Relaxed structures from a DFT study of one Ne atom in amorphous ZrSiO4

They can include metastable forms, forms that only their symmetry keeps from distorting, and reference structures, such as a clean host or a free molecule. Many lattices were held, and may come from another functional. Learned potentials proposed many of the starting structures, and made any amorphous part.

A cell of the film with one added Ne (1 Ne, 72 O, 18 Si and 18 Zr atoms), relaxed in r2SCAN+rVV10:
109
Lattice="11.8023 -0.2052 0.0199 -0.2022 11.2894 0.054 0.0179 0.0554 11.0866" pbc="T T T"
Zr 11.561 2.737 0.126
O 4.189 4.354 0.098
O 0.081 8.451 0.111
Si 11.094 9.647 0.084
Zr 6.114 5.475 0.182
O 1.582 5.995 0.337
O 9.681 6.463 0.388
O 3.758 9.189 0.545
Zr 8.086 8.253 0.81
O 9.626 9.513 0.775
O 0.246 10.958 0.791
O 9.932 2.022 0.939
Si 8.352 1.694 1.134
O 1.431 2.078 1.103
O 7.3 6.327 1.574
Si 1.323 0.579 1.705
Si 4.073 4.123 1.691
O 7.709 3.071 1.797
O 0.28 4.273 1.887
Si 1.273 5.62 1.889
Si 9.92 6.148 1.954
O 4.571 2.652 2.078
O 2.774 -0.001 2.173
O 8.119 0.508 2.207
O 5.169 5.212 2.154
O 11.54 6.354 2.227
O 2.607 4.483 2.287
O 6.889 8.659 2.433
Zr 3.734 9.387 2.467
O 9.412 4.836 2.719
O 9.356 7.525 2.67
O 1.972 6.812 2.831
O 5.113 10.762 2.893
O 0.493 0.988 3.096
Si 8.259 3.774 3.177
Zr 4.183 1.208 3.318
Zr 1.205 3.139 3.437
Zr 6.215 6.595 3.369
O 4.518 7.775 3.461
O 11.291 9.679 3.472
Zr 7.19 10.436 3.462
Zr 0.335 8.095 3.561
O 7.025 4.515 3.912
O 2.245 9.099 3.914
O 2.716 2.127 4.148
O 8.868 2.693 4.223
Si 8.954 7.918 4.261
O 8.706 9.484 4.301
Si 11.436 11.041 4.323
O 11.453 2.937 4.607
Zr 3.052 6.805 4.704
O 7.656 7.073 4.675
O 10.338 0.562 4.786
O 5.65 1.904 4.812
O 1.78 4.785 4.776
O 4.809 5.655 4.854
O 10.345 7.455 4.964
Si 10.133 2.156 5.114
O 0.952 7.349 5.24
O 6.604 10.895 5.335
O 3.936 11.204 5.273
Zr 5.692 3.952 5.501
O 0.725 10.971 5.461
Si 5.591 0.513 5.737
Zr 2.368 9.998 5.999
O 3.375 8.161 6.262
Si 1.373 4.876 6.35
O 4.135 3.369 6.562
O 10.021 2.443 6.685
O 11.69 5.104 6.845
O 2.505 6.031 6.769
Zr 11.283 7.513 6.851
O 6.914 4.248 6.96
O 1.608 3.478 7.222
O 10.278 9.231 7.195
O 5.551 0.778 7.35
O 1.278 8.638 7.402
Si 2.488 7.503 7.67
O 3.057 10.655 7.75
Si 3.16 3.238 7.819
Ne 0.802 0.65 7.867
O 7.641 6.572 7.911
Zr 10.82 3.556 8.14
Si 7.609 4.944 8.245
Si 4.236 0.442 8.337
O 9.083 4.371 8.49
O 6.37 9.02 8.476
O 8.603 11.02 8.526
O 3.422 1.825 8.59
O 10.652 6.869 8.576
Si 9.704 9.83 8.577
O 3.351 4.458 8.827
O 3.717 7.677 8.791
Si 7.464 7.875 8.828
O 1.531 6.718 8.939
O 8.831 8.6 9.319
O 11.355 2.116 9.406
O 6.732 4.697 9.588
O 10.887 10.176 9.63
O 4.83 11.049 9.641
Zr 6.968 11.2 9.631
Zr 3.108 5.937 10.053
Zr 4.973 8.762 10.134
O 11.402 4.512 10.153
Zr 11.575 6.549 10.225
O 6.919 7.343 10.309
O 7.654 1.374 10.808
O 4.648 6.891 10.998
O 6.779 9.791 11.002

A cell of the film with one added Ne (1 Ne, 72 O, 18 Si and 18 Zr atoms), relaxed in r2SCAN+rVV10:
109
Lattice="11.8023 -0.2052 0.0199 -0.2022 11.2894 0.054 0.0179 0.0554 11.0866" pbc="T T T"
Zr 11.626 2.709 0.1
O 4.251 4.337 0.077
O 0.127 8.425 0.139
Si 11.149 9.626 0.097
Zr 6.169 5.462 0.16
O 1.624 5.978 0.327
O 9.727 6.447 0.391
O 3.799 9.167 0.55
Zr 8.137 8.239 0.81
O 9.675 9.504 0.777
O 0.297 10.934 0.812
O 9.996 1.983 0.904
Si 8.42 1.655 1.146
O 1.473 2.059 1.131
O 7.349 6.311 1.561
Si 1.369 0.556 1.725
Si 4.125 4.113 1.672
O 7.779 3.036 1.799
O 0.327 4.254 1.867
Si 1.32 5.603 1.882
Si 9.964 6.129 1.956
O 4.63 2.645 2.059
O 5.213 5.209 2.134
O 2.828 -0.015 2.174
O 8.206 0.482 2.237
O 11.584 6.327 2.23
O 2.656 4.467 2.265
O 6.942 8.637 2.441
Zr 3.778 9.381 2.472
O 9.452 4.822 2.726
O 9.409 7.512 2.673
O 2.018 6.8 2.82
O 5.168 10.753 2.881
O 0.549 0.959 3.121
Si 8.301 3.757 3.178
Zr 4.238 1.203 3.3
Zr 1.248 3.118 3.415
Zr 6.257 6.581 3.354
O 4.563 7.771 3.463
O 11.329 9.663 3.514
Zr 7.237 10.415 3.475
Zr 0.372 8.077 3.554
O 7.05 4.49 3.891
O 2.274 9.092 3.906
O 2.775 2.133 4.13
O 8.905 2.692 4.242
Si 8.994 7.888 4.266
O 8.738 9.452 4.328
Si 11.473 11.03 4.354
O 11.497 2.921 4.589
Zr 3.093 6.799 4.694
O 7.7 7.03 4.665
O 10.365 0.554 4.782
O 5.681 1.884 4.811
O 1.825 4.776 4.754
O 4.839 5.639 4.834
O 10.384 7.423 4.969
Si 10.18 2.149 5.112
O 0.994 7.334 5.231
O 3.955 11.175 5.248
O 6.629 10.875 5.341
Zr 5.722 3.946 5.489
O 0.741 10.985 5.518
Si 5.604 0.486 5.726
Zr 2.388 9.987 6.001
Si 1.425 4.862 6.328
O 3.413 8.153 6.257
O 4.191 3.353 6.584
O 10.088 2.433 6.683
O -0.058 5.301 6.812
O 2.555 6.014 6.758
Zr 11.324 7.488 6.849
O 6.956 4.321 6.915
O 1.649 3.458 7.191
O 10.317 9.204 7.208
O 5.535 0.745 7.33
O 1.315 8.612 7.396
Si 2.533 7.486 7.661
Si 3.188 3.214 7.819
O 3.041 10.653 7.756
O 7.712 6.606 7.893
Ne 7.707 2.058 8.118
Zr 10.894 3.554 8.123
Si 7.677 4.978 8.208
Si 4.245 0.421 8.34
O 9.151 4.392 8.429
O 6.436 9.037 8.492
O 3.437 1.807 8.602
O 10.703 6.851 8.582
Si 9.771 9.805 8.599
O 8.668 10.989 8.567
O 3.353 4.434 8.832
O 3.767 7.661 8.78
Si 7.524 7.884 8.837
O 1.576 6.706 8.935
O 11.487 2.099 9.366
O 8.895 8.583 9.357
O 6.806 4.711 9.555
O 10.972 10.149 9.634
O 4.859 11.025 9.632
Zr 7.011 11.166 9.644
Zr 3.15 5.925 10.046
O 11.426 4.492 10.148
Zr 5.013 8.745 10.138
Zr 11.618 6.531 10.232
O 6.963 7.335 10.303
O 7.693 1.322 10.843
O 4.695 6.874 10.989
O 6.81 9.767 11.022
